crystal	space group	system	method	remark	result
Zr3AgAu5Al3	Imm2	-	PBEsol	-	V/N 17.7 Å^3/atom
Ba2GeO4	I4/mmm	on the lattice of Ba2SnO4	GW (G0W0@PBEsol)	-	calculated VBM–CBM gap 3.53 eV
BaCaIr2Ge6	Amm2	at 12 GPa	MACE-MPA-0 (machine-learned potential)	without LO-TO splitting	highest Γ-point phonon frequency 282 cm^-1
orthorhombic In<sub>5</sub>GaP<sub>6</sub>	C222	-	PBE0	-	calculated lowest direct bandgap 2.115 eV
triclinic VFeIrNi	P-1	-	r²SCAN	doubtful	magnetization M 0.44 μ_B/atom
orthorhombic Zr<sub>2</sub>Ti<sub>2</sub>CoIrSi<sub>4</sub>	C222	-	HSE06	-	V/N 15.6 Å^3/atom
HfZr3Zn2	P4mm	-	HSE06	-	V/N 20.4 Å^3/atom
hexagonal ordered Ge<sub>0.25</sub>Si<sub>0.75</sub>	P-6m2	-1% biaxial strain in the (0001) plane	GFN1-xTB (tight binding)	-	strain energy 2.556 meV atom⁻¹; ⟨σ<sub>∥</sub>⟩ (tension positive) -1.830 GPa
tetragonal Mn<sub>3</sub>PtAs	P-4m2	-	PBEsol+DMFT	-	largest local d moment surviving at long times in the paramagnet 3.647 μB; highest instantaneous on-site magnetic moment of the d electrons 3.788 μB
TaPd	P4/nmm	+3% biaxial strain in the (001) plane	PBEsol	-	DOS within ~0.2 eV of E<sub>F</sub> 0.581 states/eV per atom; mean carrier speed at the Fermi energy 4.203 10⁵ m/s; strain energy 28.26 meV atom⁻¹; ⟨σ<sub>∥</sub>⟩ (tension positive) 9.004 GPa
Zr2CoNi	P21/m	at 8 GPa	PBEsol	-	lowest optical phonon frequency at Γ (imaginary shown as negative) 98.51 cm^-1
orthorhombic Pt<sub>4</sub>AgTiCu<sub>4</sub>	Pmmm	-1.5% biaxial strain in the (100) plane	PBEsol	-	V/N 13.6 Å^3/atom